DFT results

According to r2SCAN+rVV10, the polar Pca2₁ phase of ZrO₂ with 6.25 cat.% Er and compensating vacancies on 1.56% of O sites ((001)-oriented film at 0% biaxial strain, single Zr₃₀Er₂O₆₃ special quasirandom structure, lowest unconstrained polarization-switching path found for 32 formula units) (remark: not checked against measurements) has a switching barrier of 27.8 meV per formula unit.
At the r2SCAN+rVV10 level, the polar Pca2₁ phase of HfO₂ with 6.25 cat.% Sr and compensating vacancies on 3.12% of O sites ((001) film, -2% biaxial strain, Hf₃₀Sr₂O₆₂ SQS cell, homogeneous polarization switching with polar and spacer layers interchanged) (remark: not checked against measurements) shows a switching barrier of 86.5 meV per formula unit, an energy of the reversed state relative to the start, with the dopants left in place of 70.1 meV per formula unit and a spontaneous polarization (half the charge switched along c) of 52.0 μC/cm².
According to DFT-PBEsol, wurtzite ZnS containing 41.7 at.% magnesium relative to total cations (stress-free, single Zn₂₈Mg₂₀S₄₈ special quasirandom structure, lowest-barrier path found without constraints for polarization reversal in 48 formula units) (remark: not checked against measurements) has a switching barrier of 64.5 meV per formula unit.
According to DFT-PBEsol, polar o-Hf₀.₅Zr₀.₅O₂ co-doped on the cation sublattice with La (6.25%) and Ta (6.25%) ((001) film, -2% biaxial strain, Hf₁₄Zr₁₄La₂Ta₂O₆₄ SQS cell, homogeneous polarization switching with polar and spacer layers interchanged) (remark: not checked against measurements) has a switching barrier of 42.0 meV per formula unit, an energy of the reversed state relative to the start, with the dopants left in place of -3.9 meV per formula unit and a spontaneous polarization (half the charge switched along c) of 57.5 μC/cm².
At the r2SCAN+rVV10 level, wurtzite AlN co-doped with Mg (8.33% of cation sites) and Hf (8.33% of cation sites) ((0001)-oriented film at -3% biaxial strain, single Al₄₀Mg₄Hf₄N₄₈ special quasirandom structure, lowest unconstrained polarization-switching path found for 48 formula units) (remark: not checked against measurements) shows a switching barrier of 93.7 meV per formula unit.
According to DFT-PBEsol, the polar Pca2₁ phase of ZrO₂ with 6.25 cat.% Ba and compensating vacancies on 3.12% of O sites (film orientation (111), biaxial strain +2%, one Zr₃₀Ba₂O₆₂ SQS, switching path: uniform, via Pbcm, oxygen through the cation planes) (remark: not checked against measurements; the polar phase is strongly distorted) has a switching barrier of 134.4 meV per formula unit, an energy of the reversed state relative to the start, with the dopants left in place of 8.2 meV per formula unit and a spontaneous polarization (half the charge switched along c) of 75.3 μC/cm².
At the DFT-r2SCAN level, wurtzite AlN with Ga on 4.17% of the cation sites and Gd on 4.17% of the cation sites (stress-free, one quasi-random Al44Ga2Gd2N48 cell, lowest unconstrained path found for polarization reversal in 48 formula units) (remark: not checked against measurements) shows a switching barrier of 83.6 meV per formula unit.
According to r2SCAN+rVV10, wurtzite Al0.75Sc0.25N with Be on 2.08% of the cation sites and O on 2.08% of the anion sites (stress-free, one quasi-random Al35Sc12BeN47O cell, uniform polarization reversal through the layered hexagonal structure) (remark: not checked against measurements) has a switching barrier of 120.1 meV per formula unit, an energy of the reversed state relative to the start, with the dopants left in place of 5.1 meV per formula unit and a spontaneous polarization (half the charge switched along c) of 115.8 μC/cm².